Simulation summary

With SCAN, we obtain for Be2SSe (P-4m2, tetragonal) ((100) in-plane biaxial strain of -1%) an energy relative to the unstrained structure of 2.196 meV/atom and an average of the two in-plane principal stresses (tension taken as positive) of -2.097 GPa.
Calculations on wurtzite cadmium telluride (uniaxial [0001] strain of +1%) with SCAN yield an energy relative to the unstrained structure of 0.630 meV/atom and an applied uniaxial stress (σ > 0 for tension) of 0.617 GPa.
With DFT (r2SCAN), we obtain for AsB4PSb2 (R3m, rhombohedral) (uniaxial [11-20] strain of +1%) an energy relative to the unstrained structure of 1.221 meV/atom and an applied uniaxial stress (σ > 0 for tension) of 2.521 GPa.
Calculations on intermetallic ZrFeRhGa (F-43m, cubic) ((001) in-plane biaxial strain of -0.75%) with HSEsol yield an energy relative to the unstrained structure of 1.912 meV/atom and an average of the two in-plane principal stresses (tension taken as positive) of -2.912 GPa.
With optB88-vdW, we obtain for Sn2ZrSe6 (R-3) (-3.6% biaxial strain in the (0001) plane) an energy relative to the unstrained structure of 19.49 meV/atom and an average of the two in-plane principal stresses (tension taken as positive) of -3.518 GPa.
Calculations on diamond (carbon) (+2.4% [111] uniaxial strain, lateral dimensions fixed) with DFT-LDA yield an energy relative to the unstrained structure of 10.31 meV/atom and an applied uniaxial stress (σ > 0 for tension) of 28.14 GPa.
With DFT (r2SCAN), we obtain for InGa2AlP4 (P-42m) (+0.5% biaxial strain in the (001) plane) an energy relative to the unstrained structure of 0.416 meV/atom and an average of the two in-plane principal stresses (tension taken as positive) of 0.658 GPa.
Calculations on Sn3GeSi (R3m) (+5.4% shear strain between [1-100] and [0001]) with DFT (r2SCAN) yield an energy relative to the unstrained structure of 7.771 meV/atom and a shear stress of 1.527 GPa.
With DFT-LDA, we obtain for GeSbSe3 (R-3, rhombohedral) (uniaxial [1-100] strain of -0.5%) an energy relative to the unstrained structure of 0.126 meV/atom and an applied uniaxial stress (σ > 0 for tension) of -0.293 GPa.
Calculations on Br2CoF2K2 (C2/m, monoclinic) ((001) in-plane biaxial strain of +2%) with hybrid DFT (HSE06) (remark: doubtful: two programs disagree under PBEsol) yield an energy relative to the unstrained structure of 2.463 meV/atom.
Calculations on AlB2-type TiB2 (P6/mmm) (-2.25% uniaxial strain along [11-20], other dimensions held) with CHGNet 0.3.0 (machine-learned potential) yield an energy relative to the unstrained structure of 5.637 meV/atom and an applied uniaxial stress (σ > 0 for tension) of -9.612 GPa.
With DFT (PBEsol), we obtain for InAlN2 (P3m1) (+1.5% uniaxial strain along [0001]) an energy relative to the unstrained structure of 2.243 meV/atom and an applied uniaxial stress (σ > 0 for tension) of 3.935 GPa.
With DFT (r2SCAN), we obtain for Br4HfI2Rb2 (C2/m, monoclinic) (uniaxial [010] strain of +1.2%) an energy relative to the unstrained structure of 0.263 meV/atom and an applied uniaxial stress (σ > 0 for tension) of 0.179 GPa.
Calculations on cubic boron phosphide (uniaxial [110] strain of -1%) with GFN1-xTB (tight binding) yield an energy relative to the unstrained structure of 1.242 meV/atom and an applied uniaxial stress (σ > 0 for tension) of -3.372 GPa.
Calculations on Cd5HgSe4Te2 (P3m1, trigonal) (uniaxial [11-20] strain of +3%) with rev-vdW-DF2 yield an energy relative to the unstrained structure of 2.586 meV/atom and an applied uniaxial stress (σ > 0 for tension) of 0.896 GPa.
With DFT (PBEsol), we obtain for NiAs-type AuSn ((0001) in-plane biaxial strain of +2.4%) (remark: doubtful) an energy relative to the unstrained structure of 12.33 meV/atom.
With DFT (r2SCAN), we obtain for AsLa2NbO8 (I-4m2, tetragonal) ((100) in-plane biaxial strain of +2%) an energy relative to the unstrained structure of 10.07 meV/atom and an average of the two in-plane principal stresses (tension taken as positive) of 4.888 GPa.
Calculations on Cd4MgSe5TeZn (Cm, monoclinic) ((001) in-plane biaxial strain of -2%) with DFT (r2SCAN) yield an energy relative to the unstrained structure of 4.742 meV/atom and an average of the two in-plane principal stresses (tension taken as positive) of -1.358 GPa.
With r²SCAN+rVV10, we obtain for Pb4SnSTe4 (R-3m) (-1% biaxial strain in the (10-10) plane) an energy relative to the unstrained structure of 1.544 meV/atom and an average of the two in-plane principal stresses (tension taken as positive) of -0.785 GPa.
Calculations on gallium aluminum nitride (GaAlN2) (P4/nmm, tetragonal) (biaxially strained by +1.6% in the (001) plane, cell otherwise fixed) with DFT (r2SCAN) yield an energy relative to the unstrained structure of 8.074 meV/atom and an average of the two in-plane principal stresses (tension taken as positive) of 8.856 GPa.
With r²SCAN+D4, we obtain for Al2In3N2P3 (R3m, rhombohedral) (uniaxial [1-100] strain of +1.2%) an energy relative to the unstrained structure of 0.888 meV/atom and an applied uniaxial stress (σ > 0 for tension) of 1.377 GPa.
Calculations on Al5As2Sb3 (R-3m) (-1% biaxial strain in the (11-20) plane) with PET-OMAD-S (machine-learned potential) yield an energy relative to the unstrained structure of 1.580 meV/atom and an average of the two in-plane principal stresses (tension taken as positive) of -1.204 GPa.
With PET-OMat-S (machine-learned potential), we obtain for YCoAl2 (Cmcm) (+1% uniaxial strain along [100]) an energy relative to the unstrained structure of 0.424 meV/atom and an applied uniaxial stress (σ > 0 for tension) of 0.768 GPa.
Calculations on BaZrO3 (I4/mcm) (-3% biaxial strain in the (001) plane) with PET-OMat-S+D3(BJ) (machine-learned potential) yield an energy relative to the unstrained structure of 24.53 meV/atom and an average of the two in-plane principal stresses (tension taken as positive) of -9.095 GPa.